Calculated properties

HfZr2TiO8 (Fmm2, orthorhombic), N_O (4-fold site), site fraction 1/16; PBEsol (remark: doubtful: it relaxed to a cell whose proportions differ from the given one's by over 8%); substitutional energy 5.31 eV
r-TiAl2, (001) facet, d_slab = 6.1 Å; vdW-DF-cx; E_vac − E_F 4.01 eV